Fe7Si2O12 (#15) by GGA-PBEsol -> ΔEf -1.53 eV per atom
CuW2Ta (#225) by DFT-LDA (remark: doubtful: it includes the strain energy of another functional's geometry) -> ΔEf 0.44 eV per atom
Pt2U (#63) by GGA-PBEsol -> ΔEf -0.61 eV per atom
CuAgPdS4 (#74) by r²SCAN (remark: doubtful: two programs disagree under PBEsol) -> ΔEf -0.16 eV per atom
BiGaRbH (#156) by r²SCAN -> ΔEf -0.34 eV per atom
As2S2Se (#166) by r²SCAN (remark: doubtful: it includes the strain energy of another functional's geometry) -> ΔEf -0.03 eV per atom
C4H6S4 (P21/c) by vdW-DF2 -> ΔEf -0.09 eV per atom
W2BiNaSe8 (#12) by r²SCAN -> ΔEf -0.34 eV per atom
Sb4SSe3Te2 (R3m) by PET-OMAD-S+D3(BJ) (machine-learned potential) -> ΔEf -0.21 eV per atom
Hf2In2O7 (#12) by r²SCAN -> ΔEf -2.73 eV per atom
Ni7Ti (#187) by mBEEF (remark: doubtful: it includes the strain energy of another functional's geometry) -> ΔEf -0.16 eV per atom
Li3NbO4 (I-42m) by r2SCAN-L -> ΔEf -2.55 eV per atom
Fe2Nb (#227), magnetic ordering: ferromagnetic by GGA-PBEsol -> ΔEf -0.19 eV per atom; vs expt.: Fe2Nb (P63/mmc): formation enthalpy = -11.1 kcal/mol (298 K)
Ta2CaO6 (#12) by HSE -> ΔEf -3.12 eV per atom
In6AgBa (#123) by BEEF-vdW -> ΔEf -0.21 eV per atom
GaZnRh2Ti2 (#12) by DFT-LDA (remark: doubtful: it includes the strain energy of another functional's geometry) -> ΔEf -0.64 eV per atom
SnZrSe2Te2 (#164) by r²SCAN (remark: doubtful: it includes the strain energy of another functional's geometry) -> ΔEf -0.82 eV per atom
WV2ZrN2 (#119) by GGA-PBEsol -> ΔEf -0.91 eV per atom
ZnAg2O4 (#88) by rev-vdW-DF2 (remark: doubtful: it includes the strain energy of another functional's geometry) -> ΔEf -0.52 eV per atom
WMoV4Ti2Si4 (#8) by HSE -> ΔEf -0.30 eV per atom
Rb2SiAsP (#46) by r²SCAN -> ΔEf -0.59 eV per atom
Al2Ti6O (#225) by HSE -> ΔEf -0.90 eV per atom
CdK2SiSe4 (#121) by r²SCAN -> ΔEf -0.89 eV per atom
ZnTiSc2N (#123) by HSE (remark: doubtful: it includes the strain energy of another functional's geometry) -> ΔEf -1.00 eV per atom